Calculated properties

We ran r2SCAN on a freestanding 3.04-nm-thick (110)-oriented thin film of nickel monoaluminide in Pm-3m (15 atomic layers thick, top surface covered by an ordered oxygen overlayer at 8.6 atoms nm⁻², T = 300 K, current ∥ [001], from atomic-sphere projections) and found that its G_surf/G_total (ballistic, surface states having over 75% of their weight within 5 Å of the surface) is 4 %.